1. tetragonal HfPd3In2 [No. 123]: DFT-r2SCAN ΔEf -0.64 eV/atom
2. NiAl(110) (Pm-3m)/BaZrO3(100) (Pm-3m) interface: r2SCAN+rVV10 (remark: this method failed a lab check: work of separation) interface separation energy 1.49 J m-2